DFT results

monoclinic Ge$_3$TeSe$_2$ [P2$_1$/m, monoclinic] / r2SCAN + spin-orbit coupling (remark: The undoped crystal's own electrons and holes change the coefficient by 10 μV/K or more up to 10¹⁸ per cm³ at 300 K, up to 10¹⁹ at 600 K and up to 10²⁰ at 900 K, and the second set's often at heavier doping and lower temperature too. Those values, of which some even have their sign reversed, hang on the gap, and on giving electrons and holes the same relaxation time. r2SCAN usually makes a gap too narrow. HSE06 gives these bands a gap of 0.42 eV) / intrinsic Seebeck coefficient along the second most conductive axis at 900 K -104 μV K⁻¹
tetragonal Sr$_5$Mg$_4$Ga$_4$ [I4/m, tetragonal] / r2SCAN meta-GGA / Ga quadrupolar coupling constant C$_Q$ (absolute value) 11.4 MHz / highest ν$_{NQR}$(Ga) 5.80 MHz
orthorhombic W$_2$C(010) deposited on cubic Be$_2$C(111) / r2SCAN+rVV10 / shortest interatomic distance across the interface 1.82 angstrom / interface dipole Δ 1.30 eV
Ba8IrPdAu2 [P2/m] / r2SCAN meta-GGA / V$_{zz}$(Au) 8.01 ×10²¹ V/m² / Au quadrupolar asymmetry parameter η$_Q$ 0.48 / Au quadrupolar coupling constant C$_Q$ (absolute value) 106 MHz / highest ν$_{NQR}$(Au) 54.9 MHz
SrNb2O6 [P21/c], interstitial Sr / r2SCAN with HSE06 band edges (remark: further charges may be stable) / (+2/+1) thermodynamic transition level below the conduction band edge 0.37 eV
orthorhombic HfNiIr [Cmcm, orthorhombic] / r2SCAN meta-GGA / V$_{zz}$(Hf) -6.59 ×10²¹ V/m² / Hf quadrupolar coupling constant C$_Q$ (absolute value) 537 MHz / highest ν$_{NQR}$(Hf) 104 MHz
tetragonal Cs$_9$InO$_4$ [I4/mcm, tetragonal] / r2SCAN+rVV10 / net spin moment 0.00 μB/atom
tetragonal MnRh$_2$Cu [P4/mmm, tetragonal] / r2SCAN + spin-orbit coupling / MAE per unit volume -0.75 MJ/m³ / magnetic anisotropy energy (MAE) -0.25 meV per magnetic atom
ZnSnAsP [R3m] / r2SCAN meta-GGA / rms displacement of Zn along c at 298 K 0.117 angstrom / rms thermal displacement of Zn atoms normal to the c axis at 298 K 0.107 angstrom / rms displacement of Sn along c at 298 K 0.102 angstrom / rms thermal displacement of Sn atoms normal to the c axis at 298 K 0.097 angstrom / rms displacement of As along c at 298 K 0.092 angstrom / rms thermal displacement of As atoms normal to the c axis at 298 K 0.099 angstrom
rhombohedral ScAuAl$_4$Ge$_2$ [R$\bar{3}$m, rhombohedral], 197Au Mössbauer spectroscopy / r2SCAN meta-GGA / Au Mössbauer ΔE$_Q$ 0.93 mm/s / V$_{zz}$(Au) 8.73 ×10²¹ V/m² / Au quadrupolar asymmetry parameter η$_Q$ 0.00
rhombohedral CdO [R3m, rhombohedral] / HSE06 + spin-orbit coupling / intrinsic a-axis conductivity normalised by the relaxation time τ at 600 K 0.00025 ×10¹⁸ per Ω m s / intrinsic a-axis conductivity normalised by the relaxation time τ at 900 K 0.014 ×10¹⁸ per Ω m s / undoped electrical conductivity over relaxation time along the c axis at 600 K 0.00024 ×10¹⁸ per Ω m s / undoped electrical conductivity over relaxation time along the c axis at 900 K 0.013 ×10¹⁸ per Ω m s
K3HgNi2F9 [P-3m1] / r2SCAN+U / V$_{zz}$(Hg) -7.14 ×10²¹ V/m² / Hg quadrupolar asymmetry parameter η$_Q$ 0.00 / Hg quadrupolar coupling constant C$_Q$ (absolute value) 66.8 MHz / highest ν$_{NQR}$(Hg) 33.4 MHz / V$_{zz}$(Ni) 0.033 ×10²¹ V/m²
tetragonal Ni$_2$PtIn [P4/mmm, tetragonal] / r2SCAN + spin-orbit coupling / μ$_{orb}$ of Ni (spins ∥ c) 0.032 μ_B / μ$_{orb}$ of In (spins ∥ c) -0.001 μ_B / orbital moment per Ni atom (M ∥ a) 0.013 μ_B / orbital moment per In atom (M ∥ a) 0.002 μ_B
tetragonal Y$_2$VO$_4$(AsO$_4$) [I$\bar{4}$m2, tetragonal] / r2SCAN meta-GGA / rms displacement of Y along c at 298 K 0.060 angstrom / rms thermal displacement of Y atoms normal to the c axis at 298 K 0.069 angstrom / rms displacement of V along c at 298 K 0.054 angstrom / rms thermal displacement of V atoms normal to the c axis at 298 K 0.068 angstrom / rms displacement of As along c at 298 K 0.054 angstrom / rms thermal displacement of As atoms normal to the c axis at 298 K 0.068 angstrom
orthorhombic Zn$_7$P$_{10}$ [Fdd2, orthorhombic] / r2SCAN + spin-orbit coupling / undoped a-axis Seebeck coefficient at 900 K 151 μV K⁻¹ / b-axis Seebeck coefficient α$_b$ (undoped, T = 900 K) -586 μV K⁻¹
monoclinic K$_2$MgPaS$_4$ [P2/m, monoclinic] / r2SCAN+rVV10 / cohesive energy per atom 4.59 eV atom⁻¹ / D$_{calc}$ 3.85 g/cm³